DFT results

We ran r2SCAN+rVV10 on Gd replacing Al at the 180° (21-30) DW in wurtzite-phase AlN (an IDB* with a kink every 2½ cells, whose step moves those kinks, charge 0, one defect per 82 Å² of wall) and found that its minimum bond length at Gd in the minimum-energy configuration at the domain wall is 2.18 Å, its QTAIM (Bader) net charge of Gd at its lowest-energy position at the domain wall is 1.86 e, its smallest Gd bond length, lower-energy domain is 2.18 Å and its Gd Bader charge in the more stable domain is 1.86 e.

When (Gd_Hf, V_O) defect pair at the 180° domain wall parallel to (010) in the polar orthorhombic Pca2₁ phase of HfO2 (with the tetragonal pattern reversed and the polar layers in register, which is locally Pbca, charge +1, defect at (0, 0, 0) and (0.25, -0.25, -0.25) of the non-polar parent's cell, 3-fold O site, one defect per 53 Å² of wall) is calculated with r2SCAN+rVV10 (remark: the defect changes its form as the wall passes), the minimum bond length at Gd in the minimum-energy configuration at the domain wall is 2.26 Å, the QTAIM (Bader) net charge of Gd at its lowest-energy position at the domain wall is 2.23 e, the smallest Gd bond length, lower-energy domain is 2.27 Å and the Gd Bader charge in the more stable domain is 2.23 e.